Simulation summary

| Compound | Space group | Method | Result |
|---|---|---|---|
| Cs3Bi (caesium bismuthide) | Fm-3m | r2SCAN+rVV10 | hydrostatic pressure coefficient of the energy gap 292 meV/GPa; computed hydrostatic deformation potential of the gap (dE_g/dlnV) -3.46 eV; bulk modulus 11.8 GPa |
| NaW6CCl18 | P1 | r2SCAN+U+rVV10 | W 5d orbital occupancy per atom 4.5; C 2p orbital occupancy per atom 3.4; centre of gravity of the occupied C 2p states with respect to the top of the valence band -4.08 eV; Cl 3p orbital occupancy per atom 5.3; centre of gravity of the occupied Cl 3p states with respect to the top of the valence band -3.10 eV |
| NiPdAuZn | F-43m | DFT (r2SCAN) | size of the spin moment per nickel atom with spin-orbit interaction included 0.38 Bohr magnetons |
| TaNb6Sn | Pm-3 | DFT (r2SCAN) | Ta 5d orbital occupancy per atom 3.8; EF-referenced center of mass of the occupied Ta 5d partial DOS -1.86 eV; Nb 4d orbital occupancy per atom 4.3; EF-referenced center of mass of the occupied Nb 4d partial DOS -1.83 eV; Sn 5s orbital occupancy per atom 1.2; EF-referenced center of mass of the occupied Sn 5s partial DOS -8.45 eV |
| LiRhI4 | C2/m | r2SCAN+rVV10 shifted to the HSE06 gap | refractive index at 589 nm for light polarized along b 3.72; refractive index n at 48° from [100] (λ = 589 nm) 3.65; RI at 589 nm (38° from the c axis) 3.96 |
| Pd3Te2Se2 | C2/m | DFT (r2SCAN) | Pd 4d orbital occupancy per atom 9.1; EF-referenced center of mass of the occupied Pd 4d partial DOS -3.34 eV; Te 5s orbital occupancy per atom 1.8; EF-referenced center of mass of the occupied Te 5s partial DOS -11.82 eV; Te 5p orbital occupancy per atom 4.0; EF-referenced center of mass of the occupied Te 5p partial DOS -3.59 eV |
| MgPd4Sn3 | I4/mmm | DFT (r2SCAN) | shortest Mg–Pd bond length 2.79 Å; shortest Pd–Sn bond length 2.79 Å |
| LaV2Si2C | P4/mmm | DFT (r2SCAN) | net magnetic moment μ 0.28 μ_B/atom |